First-principles data

| compound | space group | case | method | remark | formation enthalpy [eV] |
|---|---|---|---|---|---|
| Zr₄AlGe₇ | C2, no. 5 | neutral antisite aluminum on the germanium sublattice (Al_Ge) (site 5 of 5), supercell size: 48 atoms, reference: pure elements | HSE06 hybrid DFT | doubtful: it includes the strain energy of another functional's geometry | 0.17 |